Simulation summary

Task: estimate the rev-vdW-DF2//r²SCAN+rVV10 result for the reaction O-[C3H9Si]* + HfCl4 → O-HfCl3* + [C3H9Si]Cl at a full inhibitor layer of (dimethylamino)trimethylsilane (bound by SiMe3(NMe2) + H* → SiC3H9* + C2H7N; 2.7 per nm²) on a-Al2O3 with a surface OH coverage of 7.2 per nm² (1.11 nm² cell) (remark: not checked against measurements; one patch of a glass that a learned potential made; the slab has a lower form).
Answer: E_TS − E(separated reactants) 0.60 eV, activation energy from the adsorbed state 1.11 eV, E(adsorbed products) − E(separated reactants) -0.25 eV and energy of the separated products relative to the separated reactants -0.64 eV

Q: What does r²SCAN on r²SCAN+rVV10 geometries give for the reaction Si-O + H2S → Si-SH + H-O of one molecule with one Si-O bond in amorphous SiO2 (at one 1.64 Å bond picked for a low product, with the attacked Si bonded to 4 O, and the leaving O to 2 Si at an angle of 128° to the bond) (remark: barely checked against measurements; a learned potential made the glass; probably about 0.2 eV too low, to judge by coupled cluster on molecules)?
A: The E_TS (vs. free gas + empty glass) is 1.36 eV and the E_act with respect to the molecule's most favorable state next to the bond is 1.43 eV.

Task: estimate the r²SCAN+rVV10 result for the reaction Hf(NMe2)4 → C8H23HfN4* + H* (by C-H scission; Hf(NMe2)4 = tetrakis(dimethylamido)hafnium) at a full inhibitor layer of aniline (bound by aniline + OH* → C6H6N* + H2O; 3.8 per nm²), less one molecule per cell, on amorphous RuO2 film on Ru(0001) bearing 3.8 OH/nm² (model of the native oxide on Ru) (1.57 nm² cell) (remark: not checked against measurements; its electronic state is in doubt; one patch of a glass that a learned potential made).
Answer: E_TS − E(separated reactants) -0.31 eV, activation energy from the adsorbed state 0.70 eV, inhibitor-induced shift in transition-state energy (inhibited minus uninhibited surface, each at its best site) 2.00 eV and E(adsorbed products) − E(separated reactants) -1.52 eV

Task: estimate the r²SCAN+rVV10 result for the reaction [C4H10O3P]H* + HfCp(NMe2)3 → [C4H10O3P]Hf(C5H5)(NMe2)2* + HNMe2 (HfCp(NMe2)3 = (cyclopentadienyl)tris(dimethylamido)hafnium) at a full inhibitor layer of butylphosphonic acid (bound by BuPO3H2 + OH* → PC4H10O3* + H2O; 3.3 per nm²) on amorphous HfO2 with 6.7 OH per nm² (1.19 nm² cell) (remark: not checked against measurements; one patch of a glass that a learned potential made; the top may be a constrained point on the way into the layer).
Answer: E_TS − E(separated reactants) -0.68 eV